| Crystal | Symmetry | experimental value | Functional | Remark | Formation energy from the elements [eV per atom] |
|---|---|---|---|---|---|
| Cs₃H₂F | Cmmm, orthorhombic | - | DFT (r2SCAN) | - | -1.12 |
| Co₂TiZr₂Si₃ | Cmc2₁, orthorhombic | - | DFT (r2SCAN) | - | -0.81 |
| CIN | P4/nmm | CIN (R3m): formation enthalpy = 39.71 kcal/mol, or 0.574 eV/atom (298 K) | r2SCAN+D3(BJ) | - | 0.44 |
| CuAu₃Sc₄ | P4/mmm, tetragonal | - | DFT (r2SCAN) | - | -0.73 |
| CH7B3O | P-1 | - | rVV10 | - | -0.17 |
| CuCaOSe | P4/nmm, tetragonal | - | r2SCAN+D3(BJ) | doubtful: it includes the strain energy of another functional's geometry | -1.24 |
| ScCdMgN | R3m, rhombohedral | - | GAM | - | 0.18 |
| PdAuPt₄Co₂ | P4mm, tetragonal | - | MS1 | doubtful: it includes the strain energy of another functional's geometry | -0.10 |